DFT results

InAgTe₂ in P-42₁m, (100) surface plane, 7.3 Å slab | GGA-PBE | electron affinity 4.31 eV